Computed values

compound  space group  system  functional  lowest ω_opt(Γ) (< 0 if imaginary) [cm-1]
WS₂  -  ultrathin sheet, -1% biaxial strain in its plane  DFT (PBE)  289.3
Al3BAs4  P-43m  -  DFT (PBE)  104.3